| crystal | symmetry | functional | remark | net spin moment [μ_B/atom] |
|---|---|---|---|---|
| ScTaNi2P2 | Pmn21 | r²SCAN | - | 0.00 |
| ZrVSi | I4/mmm | r²SCAN | - | 0.00 |
| La2ThSi2 | P4/mbm | r²SCAN+rVV10 | - | 0.29 |
| SrLaSb | I4/mmm | r²SCAN | the magnetic order is undecided | 0.18 |
| CsY4In5 | P4/mmm | GGA-PBE | - | 0.00 |
| LiGaSnO4 | P4122 | r²SCAN+rVV10 | - | 0.00 |
| CrFeP2 | Pmc21 | r²SCAN | - | 0.00 |
| Ti5Al2C4 | R-3m | r²SCAN | - | 0.00 |